Computed values

* hydroxylated m-HfO2(001) (7.6 bridging OH nm⁻²), reaction O-H* + (O)2Zr(NMe2)2* → (O)3Zr(NMe2)* + HNMe2 (later ligand exchange; following O-H* + Zr(NMe2)4 → O-Zr(NMe2)3* + HNMe2 and then O-H* + O-Zr(NMe2)3* → (O)2Zr(NMe2)2* + HNMe2; the grafted Zr is bonded to three O of the surface), lateral cell size 1.06 nm²: r2SCAN+rVV10 (remark: may be largely strain) length of the newly formed Zr–O bond in the product 1.95 Å